Relaxed structures from a DFT study of a neutral Te atom on Si's site in clean Si(001)-2×1, strained by −3.0% in its plane

They can include metastable forms and reference structures, such as a clean host or a free molecule. Learned potentials proposed many of the starting structures, and made any amorphous part.

A slab (H32Si223Te), relaxed in r2SCAN+rVV10 with the first 64 atoms held:
256
Lattice="14.9135 0 0 0 14.9135 0 0 0 32.5" pbc="T T F"
H 1.111 1.864 6
H 2.618 1.864 6
H 4.839 1.864 6
H 6.346 1.864 6
H 8.568 1.864 6
H 10.074 1.864 6
H 12.296 1.864 6
H 13.803 1.864 6
H 1.111 5.593 6
H 2.618 5.593 6
H 4.839 5.593 6
H 6.346 5.593 6
H 8.568 5.593 6
H 10.074 5.593 6
H 12.296 5.593 6
H 13.803 5.593 6
H 1.111 9.321 6
H 2.618 9.321 6
H 4.839 9.321 6
H 6.346 9.321 6
H 8.568 9.321 6
H 10.074 9.321 6
H 12.296 9.321 6
H 13.803 9.321 6
H 1.111 13.049 6
H 2.618 13.049 6
H 4.839 13.049 6
H 6.346 13.049 6
H 8.568 13.049 6
H 10.074 13.049 6
H 12.296 13.049 6
H 13.803 13.049 6
Si 0 1.864 6.993
Si 3.728 1.864 6.993
Si 7.457 1.864 6.993
Si 11.185 1.864 6.993
Si 0 5.593 6.993
Si 3.728 5.593 6.993
Si 7.457 5.593 6.993
Si 11.185 5.593 6.993
Si 0 9.321 6.993
Si 3.728 9.321 6.993
Si 7.457 9.321 6.993
Si 11.185 9.321 6.993
Si 0 13.049 6.993
Si 3.728 13.049 6.993
Si 7.457 13.049 6.993
Si 11.185 13.049 6.993
Si 0 0 8.38
Si 3.728 0 8.38
Si 7.457 0 8.38
Si 11.185 0 8.38
Si 0 3.728 8.38
Si 3.728 3.728 8.38
Si 7.457 3.728 8.38
Si 11.185 3.728 8.38
Si 0 7.457 8.38
Si 3.728 7.457 8.38
Si 7.457 7.457 8.38
Si 11.185 7.457 8.38
Si 0 11.185 8.38
Si 3.728 11.185 8.38
Si 7.457 11.185 8.38
Si 11.185 11.185 8.38
Si 1.864 0 9.761
Si 5.593 0 9.772
Si 9.321 0 9.764
Si 13.049 0 9.772
Si 1.864 3.727 9.766
Si 5.592 3.727 9.773
Si 9.321 3.727 9.765
Si 13.049 3.727 9.773
Si 1.864 7.457 9.761
Si 5.593 7.457 9.771
Si 9.321 7.457 9.763
Si 13.049 7.457 9.77
Si 1.864 11.187 9.766
Si 5.592 11.186 9.773
Si 9.321 11.186 9.765
Si 13.049 11.187 9.773
Si 1.864 1.859 11.15
Si 1.864 5.595 11.146
Si 9.321 5.594 11.148
Si 1.864 9.319 11.146
Si 9.321 9.32 11.148
Si 1.864 13.054 11.15
Si 5.593 1.863 11.166
Si 9.321 1.862 11.151
Si 13.049 1.863 11.166
Si 5.592 5.593 11.162
Si 13.05 5.594 11.162
Si 5.592 9.32 11.162
Si 13.05 9.32 11.162
Si 5.593 13.051 11.166
Si 9.321 13.051 11.151
Si 13.049 13.051 11.166
Si 0.009 1.858 12.547
Si 3.719 1.857 12.547
Si 7.466 1.861 12.548
Si 11.177 1.861 12.548
Si 0.009 5.596 12.542
Si 3.719 5.598 12.542
Si 7.465 5.594 12.543
Si 11.177 5.594 12.543
Si 0.009 9.317 12.542
Si 3.719 9.317 12.542
Si 7.465 9.319 12.543
Si 11.177 9.32 12.543
Si 0.009 13.055 12.547
Si 3.719 13.056 12.547
Si 7.466 13.052 12.548
Si 11.176 13.053 12.549
Si 0.008 0 13.949
Si 7.469 0 13.944
Si 11.168 0 13.945
Si 0.022 3.729 13.925
Si 3.709 3.73 13.922
Si 7.475 3.729 13.931
Si 11.175 3.73 13.931
Si 0.012 7.456 13.937
Si 3.713 7.457 13.94
Si 7.466 7.457 13.935
Si 11.17 7.457 13.935
Si 0.021 11.184 13.925
Si 3.709 11.185 13.922
Si 7.475 11.183 13.931
Si 11.175 11.184 13.931
Si 3.716 0 13.95
Si 5.597 0 15.318
Si 13.041 0 15.316
Si 1.867 3.734 15.346
Si 5.586 3.727 15.276
Si 9.326 3.729 15.348
Si 13.06 3.726 15.283
Si 5.592 7.457 15.304
Si 13.046 7.457 15.3
Si 1.867 11.18 15.346
Si 5.586 11.187 15.276
Si 9.326 11.184 15.348
Si 13.06 11.187 15.283
Si 1.862 0 15.365
Si 9.317 0 15.365
Si 1.861 7.457 15.357
Si 9.317 7.457 15.35
Si 5.592 1.885 16.678
Si 13.048 1.879 16.681
Si 5.584 5.579 16.666
Si 9.322 5.593 16.75
Si 13.059 5.584 16.668
Si 5.584 9.335 16.666
Si 9.323 9.321 16.75
Si 13.059 9.33 16.668
Si 5.593 13.029 16.677
Si 13.048 13.034 16.681
Si 1.863 1.878 16.752
Si 9.323 1.874 16.757
Si 1.863 5.592 16.756
Si 1.863 9.322 16.756
Si 1.863 13.036 16.752
Si 9.323 13.039 16.757
Si 3.765 1.882 18.102
Si 7.419 1.902 18.105
Si 11.223 1.889 18.112
Si 14.876 1.881 18.106
Si 3.768 5.59 18.106
Si 7.41 5.561 18.089
Si 11.233 5.568 18.092
Si 14.875 5.589 18.11
Si 3.767 9.323 18.106
Si 11.233 9.344 18.092
Si 14.875 9.325 18.111
Si 7.411 9.354 18.089
Si 3.766 13.032 18.103
Si 7.419 13.013 18.105
Si 11.223 13.023 18.112
Si 14.876 13.032 18.105
Si 7.383 0.001 19.426
Si 7.317 7.457 19.402
Si 11.357 7.456 19.422
Si 3.782 0 19.462
Si 11.28 -0.001 19.458
Si 14.879 -0.001 19.466
Si 3.777 3.739 19.511
Si 7.399 3.746 19.549
Si 11.22 3.744 19.535
Si 14.828 3.737 19.516
Si 3.806 7.457 19.493
Si 14.874 7.457 19.497
Si 3.777 11.175 19.511
Si 7.399 11.169 19.549
Si 11.221 11.168 19.536
Si 14.829 11.178 19.516
Si 9.318 0.001 20.646
Si 1.876 -0.001 20.758
Si 1.846 3.733 20.778
Si 9.313 3.718 20.847
Si 1.887 7.456 20.771
Si 1.847 11.182 20.778
Si 9.313 11.198 20.848
Si 5.595 0.001 20.931
Te 9.33 7.458 20.886
Si 13.089 -0.001 20.958
Si 13.02 3.742 21.026
Si 5.577 3.75 21.024
Si 5.607 7.457 21.007
Si 13.086 7.457 21.019
Si 5.578 11.164 21.025
Si 13.02 11.172 21.027
Si 9.352 1.773 22.061
Si 1.86 1.858 22.133
Si 1.87 5.596 22.147
Si 1.869 9.317 22.144
Si 1.861 13.054 22.136
Si 9.353 13.143 22.061
Si 5.557 1.839 22.376
Si 13.053 1.842 22.401
Si 5.557 13.076 22.376
Si 13.053 13.071 22.403
Si 5.624 5.611 22.466
Si 13.023 5.606 22.467
Si 5.625 9.303 22.466
Si 13.022 9.307 22.466
Si 9.338 5.057 22.727
Si 9.337 9.866 22.733
Si 11.074 1.692 23.632
Si 7.551 1.85 23.579
Si 7.551 13.066 23.578
Si 11.073 13.222 23.633
Si 3.626 1.739 23.697
Si 0.091 1.974 23.695
Si 0.099 5.482 23.704
Si 3.639 5.731 23.711
Si 3.637 9.188 23.707
Si 0.099 9.426 23.7
Si 0.091 12.934 23.697
Si 3.627 13.181 23.701
Si 7.492 5.819 23.902
Si 11.174 5.834 23.92
Si 7.491 9.097 23.905
Si 11.173 9.083 23.921
Si 2.747 3.737 24.437
Si 2.747 11.183 24.437
Si 0.997 14.911 24.448
Si 8.57 0.001 24.474
Si 1.001 7.454 24.471
Si 10.499 3.728 24.578
Si 10.5 11.189 24.586
Si 8.228 3.763 24.679
Si 8.228 11.153 24.68
Si 3.195 0.005 25.25
Si 0.547 3.724 25.222
Si 0.548 11.183 25.221
Si 10.767 0.001 25.272
Si 3.201 7.461 25.264
Si 8.144 7.457 25.406
Si 10.586 7.458 25.49

A slab (H32Si223Te), relaxed in r2SCAN+rVV10 with the first 64 atoms held:
256
Lattice="14.9135 0 0 0 14.9135 0 0 0 32.5" pbc="T T F"
H 1.111 1.864 6
H 2.618 1.864 6
H 4.839 1.864 6
H 6.346 1.864 6
H 8.568 1.864 6
H 10.074 1.864 6
H 12.296 1.864 6
H 13.803 1.864 6
H 1.111 5.593 6
H 2.618 5.593 6
H 4.839 5.593 6
H 6.346 5.593 6
H 8.568 5.593 6
H 10.074 5.593 6
H 12.296 5.593 6
H 13.803 5.593 6
H 1.111 9.321 6
H 2.618 9.321 6
H 4.839 9.321 6
H 6.346 9.321 6
H 8.568 9.321 6
H 10.074 9.321 6
H 12.296 9.321 6
H 13.803 9.321 6
H 1.111 13.049 6
H 2.618 13.049 6
H 4.839 13.049 6
H 6.346 13.049 6
H 8.568 13.049 6
H 10.074 13.049 6
H 12.296 13.049 6
H 13.803 13.049 6
Si 0 1.864 6.993
Si 3.728 1.864 6.993
Si 7.457 1.864 6.993
Si 11.185 1.864 6.993
Si 0 5.593 6.993
Si 3.728 5.593 6.993
Si 7.457 5.593 6.993
Si 11.185 5.593 6.993
Si 0 9.321 6.993
Si 3.728 9.321 6.993
Si 7.457 9.321 6.993
Si 11.185 9.321 6.993
Si 0 13.049 6.993
Si 3.728 13.049 6.993
Si 7.457 13.049 6.993
Si 11.185 13.049 6.993
Si 0 0 8.38
Si 3.728 0 8.38
Si 7.457 0 8.38
Si 11.185 0 8.38
Si 0 3.728 8.38
Si 3.728 3.728 8.38
Si 7.457 3.728 8.38
Si 11.185 3.728 8.38
Si 0 7.457 8.38
Si 3.728 7.457 8.38
Si 7.457 7.457 8.38
Si 11.185 7.457 8.38
Si 0 11.185 8.38
Si 3.728 11.185 8.38
Si 7.457 11.185 8.38
Si 11.185 11.185 8.38
Si 1.864 0 9.761
Si 5.593 0 9.772
Si 9.321 0 9.764
Si 13.049 0 9.772
Si 1.864 3.727 9.766
Si 5.593 3.727 9.773
Si 9.321 3.727 9.765
Si 13.05 3.727 9.773
Si 1.864 7.457 9.761
Si 5.593 7.457 9.77
Si 9.321 7.457 9.763
Si 13.049 7.457 9.771
Si 1.864 11.187 9.766
Si 5.593 11.186 9.773
Si 9.321 11.186 9.765
Si 13.05 11.186 9.773
Si 1.865 1.859 11.149
Si 1.864 5.595 11.146
Si 9.321 5.594 11.148
Si 1.865 9.318 11.146
Si 9.321 9.32 11.148
Si 1.864 13.054 11.15
Si 5.593 1.862 11.166
Si 9.321 1.862 11.151
Si 13.049 1.863 11.166
Si 5.592 5.593 11.162
Si 13.05 5.593 11.162
Si 5.592 9.32 11.162
Si 13.049 9.32 11.162
Si 5.592 13.051 11.166
Si 9.321 13.051 11.151
Si 13.049 13.051 11.166
Si 0.01 1.857 12.547
Si 3.719 1.858 12.547
Si 7.466 1.861 12.549
Si 11.176 1.862 12.548
Si 0.009 5.597 12.542
Si 3.719 5.596 12.542
Si 7.465 5.594 12.543
Si 11.177 5.594 12.543
Si 0.01 9.316 12.542
Si 3.719 9.318 12.542
Si 7.465 9.319 12.543
Si 11.177 9.32 12.543
Si 0.009 13.056 12.547
Si 3.719 13.056 12.547
Si 7.465 13.052 12.548
Si 11.176 13.053 12.548
Si 0.012 0 13.95
Si 3.72 0 13.949
Si 7.474 0 13.945
Si 11.173 0 13.944
Si 0.02 3.729 13.922
Si 3.707 3.729 13.925
Si 7.467 3.73 13.931
Si 11.167 3.73 13.931
Si 0.016 7.456 13.94
Si 3.717 7.457 13.937
Si 7.472 7.456 13.935
Si 11.176 7.457 13.935
Si 0.019 11.184 13.922
Si 3.707 11.185 13.925
Si 7.467 11.183 13.931
Si 11.167 11.184 13.931
Si 5.601 0 15.316
Si 13.045 0 15.318
Si 1.862 3.734 15.346
Si 5.582 3.727 15.283
Si 9.316 3.73 15.348
Si 13.056 3.727 15.276
Si 5.597 7.457 15.3
Si 13.05 7.456 15.304
Si 1.862 11.18 15.346
Si 5.582 11.187 15.283
Si 9.316 11.184 15.348
Si 13.056 11.186 15.276
Si 1.867 0 15.365
Si 9.325 0 15.365
Si 1.868 7.457 15.357
Si 9.325 7.457 15.35
Si 5.594 1.88 16.68
Si 13.05 1.884 16.677
Si 5.583 5.584 16.668
Si 9.319 5.593 16.75
Si 13.058 5.578 16.667
Si 5.583 9.33 16.668
Si 13.058 9.335 16.666
Si 5.594 13.034 16.681
Si 13.05 13.029 16.677
Si 1.866 1.878 16.752
Si 9.319 1.875 16.757
Si 1.865 5.591 16.756
Si 1.865 9.322 16.756
Si 9.32 9.321 16.75
Si 1.866 13.036 16.752
Si 9.319 13.039 16.757
Si 3.766 1.881 18.105
Si 7.419 1.891 18.111
Si 11.224 1.9 18.105
Si 14.876 1.882 18.102
Si 3.767 5.588 18.111
Si 7.409 5.569 18.092
Si 11.231 5.56 18.09
Si 14.875 5.59 18.106
Si 3.767 9.325 18.11
Si 7.41 9.346 18.092
Si 14.874 9.323 18.106
Si 11.231 9.352 18.09
Si 3.766 13.032 18.105
Si 7.419 13.025 18.111
Si 11.223 13.012 18.105
Si 14.877 13.032 18.102
Si 11.26 -0.001 19.425
Si 7.285 7.458 19.423
Si 11.325 7.456 19.404
Si 3.764 0 19.465
Si 7.361 0.001 19.457
Si 14.86 0 19.462
Si 3.813 3.736 19.515
Si 7.421 3.746 19.536
Si 11.243 3.744 19.549
Si 14.865 3.738 19.511
Si 3.768 7.457 19.496
Si 14.836 7.457 19.493
Si 3.813 11.177 19.515
Si 7.422 11.17 19.535
Si 11.243 11.168 19.549
Si 14.865 11.175 19.51
Si 9.324 -0.001 20.645
Si 1.853 0.001 20.758
Si 1.882 3.732 20.778
Si 9.329 3.715 20.847
Si 1.842 7.458 20.771
Si 1.882 11.18 20.778
Si 9.329 11.197 20.847
Si 13.048 -0.001 20.931
Te 9.311 7.455 20.889
Si 5.553 0.001 20.958
Si 5.622 3.741 21.026
Si 13.065 3.749 21.025
Si 5.555 7.457 21.019
Si 13.035 7.457 21.007
Si 5.622 11.172 21.026
Si 13.065 11.164 21.024
Si 9.289 1.77 22.061
Si 1.868 1.859 22.136
Si 1.86 5.596 22.144
Si 1.859 9.317 22.148
Si 1.869 13.055 22.133
Si 9.29 13.142 22.062
Si 5.589 1.843 22.403
Si 13.086 1.837 22.376
Si 5.589 13.072 22.401
Si 13.085 13.075 22.376
Si 5.619 5.606 22.465
Si 13.017 5.611 22.466
Si 5.618 9.307 22.466
Si 13.018 9.302 22.466
Si 9.306 5.045 22.732
Si 9.305 9.86 22.727
Si 7.569 1.69 23.633
Si 11.091 1.847 23.577
Si 11.092 13.065 23.579
Si 7.568 13.222 23.633
Si 0.102 1.732 23.702
Si 3.638 1.98 23.698
Si 3.629 5.488 23.7
Si 0.092 5.725 23.708
Si 0.09 9.182 23.712
Si 3.63 9.432 23.705
Si 3.638 12.94 23.694
Si 0.104 13.174 23.697
Si 7.469 5.828 23.921
Si 11.152 5.817 23.904
Si 7.468 9.083 23.919
Si 11.151 9.095 23.903
Si 2.732 0.003 24.449
Si 0.981 3.731 24.437
Si 0.982 11.176 24.438
Si 10.073 -0.001 24.478
Si 2.728 7.46 24.472
Si 8.143 3.723 24.587
Si 8.144 11.188 24.581
Si 10.416 3.761 24.679
Si 10.416 11.151 24.678
Si 3.181 3.731 25.222
Si 3.182 11.19 25.223
Si 7.875 -0.001 25.274
Si 0.527 7.453 25.265
Si 0.533 14.909 25.251
Si 10.496 7.457 25.404
Si 8.055 7.456 25.485

A slab (H32Si223Te), relaxed in r2SCAN+rVV10 with the first 64 atoms held:
256
Lattice="14.9135 0 0 0 14.9135 0 0 0 32.5" pbc="T T F"
H 1.111 1.864 6
H 2.618 1.864 6
H 4.839 1.864 6
H 6.346 1.864 6
H 8.568 1.864 6
H 10.074 1.864 6
H 12.296 1.864 6
H 13.803 1.864 6
H 1.111 5.593 6
H 2.618 5.593 6
H 4.839 5.593 6
H 6.346 5.593 6
H 8.568 5.593 6
H 10.074 5.593 6
H 12.296 5.593 6
H 13.803 5.593 6
H 1.111 9.321 6
H 2.618 9.321 6
H 4.839 9.321 6
H 6.346 9.321 6
H 8.568 9.321 6
H 10.074 9.321 6
H 12.296 9.321 6
H 13.803 9.321 6
H 1.111 13.049 6
H 2.618 13.049 6
H 4.839 13.049 6
H 6.346 13.049 6
H 8.568 13.049 6
H 10.074 13.049 6
H 12.296 13.049 6
H 13.803 13.049 6
Si 0 1.864 6.993
Si 3.728 1.864 6.993
Si 7.457 1.864 6.993
Si 11.185 1.864 6.993
Si 0 5.593 6.993
Si 3.728 5.593 6.993
Si 7.457 5.593 6.993
Si 11.185 5.593 6.993
Si 0 9.321 6.993
Si 3.728 9.321 6.993
Si 7.457 9.321 6.993
Si 11.185 9.321 6.993
Si 0 13.049 6.993
Si 3.728 13.049 6.993
Si 7.457 13.049 6.993
Si 11.185 13.049 6.993
Si 0 0 8.38
Si 3.728 0 8.38
Si 7.457 0 8.38
Si 11.185 0 8.38
Si 0 3.728 8.38
Si 3.728 3.728 8.38
Si 7.457 3.728 8.38
Si 11.185 3.728 8.38
Si 0 7.457 8.38
Si 3.728 7.457 8.38
Si 7.457 7.457 8.38
Si 11.185 7.457 8.38
Si 0 11.185 8.38
Si 3.728 11.185 8.38
Si 7.457 11.185 8.38
Si 11.185 11.185 8.38
Si 1.864 -0.001 9.762
Si 5.593 -0.001 9.771
Si 9.321 -0.001 9.764
Si 13.049 -0.001 9.771
Si 1.864 3.727 9.767
Si 5.593 3.727 9.772
Si 9.321 3.728 9.765
Si 13.049 3.727 9.772
Si 1.864 7.459 9.763
Si 5.593 7.458 9.771
Si 9.321 7.458 9.764
Si 13.049 7.458 9.771
Si 1.864 11.186 9.765
Si 5.593 11.186 9.771
Si 9.321 11.186 9.764
Si 13.049 11.186 9.772
Si 9.321 1.862 11.15
Si 1.864 5.597 11.147
Si 9.321 5.594 11.148
Si 9.321 9.322 11.149
Si 1.864 13.051 11.149
Si 1.864 1.86 11.15
Si 5.593 1.862 11.164
Si 13.049 1.862 11.164
Si 5.593 5.594 11.161
Si 13.049 5.594 11.162
Si 1.864 9.322 11.15
Si 5.592 9.322 11.163
Si 13.05 9.322 11.163
Si 5.594 13.049 11.164
Si 9.321 13.05 11.15
Si 13.049 13.049 11.165
Si 0.007 1.858 12.547
Si 3.72 1.856 12.545
Si 7.465 1.859 12.546
Si 11.177 1.859 12.546
Si 0.008 5.597 12.543
Si 3.72 5.598 12.542
Si 7.465 5.594 12.543
Si 11.177 5.594 12.543
Si 0.008 9.323 12.546
Si 3.721 9.322 12.545
Si 7.465 9.323 12.545
Si 11.177 9.323 12.545
Si 7.466 13.049 12.547
Si 11.176 13.05 12.548
Si 0.008 13.05 12.545
Si 3.72 13.053 12.544
Si 0.02 3.729 13.924
Si 3.71 3.728 13.92
Si 7.473 3.728 13.929
Si 11.175 3.728 13.928
Si 0.01 7.46 13.936
Si 3.713 7.461 13.937
Si 7.465 7.459 13.933
Si 11.17 7.459 13.934
Si 0.017 11.187 13.935
Si 3.714 11.189 13.931
Si 7.475 11.185 13.938
Si 11.174 11.185 13.937
Si 0.01 14.908 13.941
Si 3.717 14.909 13.944
Si 7.469 14.91 13.941
Si 11.169 14.911 13.942
Si 1.867 3.729 15.342
Si 5.586 3.726 15.277
Si 9.326 3.721 15.342
Si 13.057 3.728 15.284
Si 5.592 7.465 15.303
Si 9.316 7.46 15.347
Si 13.044 7.465 15.301
Si 5.592 11.197 15.292
Si 13.053 11.193 15.299
Si 5.596 14.909 15.312
Si 13.044 14.907 15.307
Si 1.86 7.459 15.352
Si 1.868 11.187 15.35
Si 9.326 11.186 15.357
Si 1.862 14.91 15.356
Si 9.317 14.908 15.359
Si 1.866 1.869 16.743
Si 5.588 1.875 16.67
Si 9.323 1.865 16.75
Si 13.06 1.87 16.668
Si 1.861 5.59 16.744
Si 5.575 5.584 16.659
Si 9.319 5.59 16.735
Si 13.058 5.59 16.663
Si 5.584 9.339 16.675
Si 13.051 9.332 16.681
Si 5.603 13.041 16.697
Si 13.043 13.044 16.696
Si 1.861 9.324 16.751
Si 9.321 9.318 16.756
Si 1.865 13.044 16.757
Si 9.324 13.043 16.767
Si 3.764 1.869 18.097
Si 7.415 1.876 18.092
Si 11.234 1.862 18.087
Si 14.884 1.868 18.097
Si 7.409 5.542 18.071
Si 3.76 5.586 18.099
Si 11.224 5.558 18.08
Si 14.876 5.584 18.099
Si 3.761 9.325 18.106
Si 11.222 9.345 18.112
Si 14.876 9.329 18.109
Si 7.413 9.356 18.102
Si 3.768 13.046 18.111
Si 7.432 13.029 18.132
Si 11.217 13.034 18.132
Si 14.878 13.042 18.111
Si 7.278 7.434 19.387
Si 11.368 7.437 19.429
Si 3.802 0.005 19.486
Si 7.412 0.015 19.472
Si 11.278 0.01 19.488
Si 14.885 0.003 19.482
Si 3.77 3.728 19.494
Si 7.383 3.722 19.516
Si 11.242 3.718 19.49
Si 14.841 3.726 19.496
Si 3.788 7.453 19.484
Si 14.87 7.452 19.478
Si 3.767 11.182 19.504
Si 14.829 11.183 19.512
Si 7.399 11.177 19.567
Si 11.214 11.179 19.554
Si 9.341 0.128 20.723
Si 1.848 3.726 20.773
Si 9.324 3.77 20.767
Si 1.871 7.449 20.768
Si 1.843 11.184 20.781
Si 1.887 14.911 20.771
Te 9.304 7.686 20.896
Si 9.31 11.309 20.872
Si 5.615 0.015 20.971
Si 13.093 0.009 20.981
Si 5.564 3.73 21.003
Si 13.031 3.728 20.994
Si 5.586 7.45 21.002
Si 13.099 7.453 21.018
Si 5.561 11.188 21.019
Si 13.025 11.19 21.028
Si 1.867 1.861 22.14
Si 9.339 1.929 22.147
Si 1.856 5.589 22.142
Si 1.853 9.311 22.132
Si 1.865 13.05 22.148
Si 9.353 13.244 22.116
Si 9.315 5.499 22.272
Si 5.595 1.859 22.418
Si 13.053 1.866 22.413
Si 5.586 5.592 22.431
Si 13.04 5.581 22.428
Si 5.578 9.313 22.428
Si 13.03 9.319 22.447
Si 5.568 13.078 22.403
Si 13.052 13.076 22.421
Si 9.362 10.09 22.836
Si 7.554 13.062 23.622
Si 3.636 1.749 23.701
Si 11.102 1.744 23.7
Si 0.097 1.981 23.697
Si 7.565 1.964 23.675
Si 0.091 5.47 23.705
Si 7.526 5.523 23.741
Si 3.622 5.722 23.703
Si 3.611 9.192 23.695
Si 0.094 9.433 23.697
Si 0.094 12.936 23.703
Si 3.631 13.184 23.716
Si 11.083 13.223 23.662
Si 11.109 5.74 23.75
Si 11.178 9.111 23.868
Si 7.437 9.234 23.854
Si 2.735 3.732 24.446
Si 10.236 3.73 24.445
Si 2.742 11.19 24.446
Si 0.992 0.002 24.455
Si 8.499 0.036 24.494
Si 0.985 7.452 24.457
Si 8.383 7.396 24.746
Si 10.569 11.203 24.69
Si 8.243 11.193 24.839
Si 3.192 0.015 25.249
Si 0.538 3.723 25.236
Si 8.03 3.718 25.162
Si 3.187 7.46 25.25
Si 0.543 11.182 25.226
Si 10.705 0.017 25.264
Si 10.654 7.388 25.382
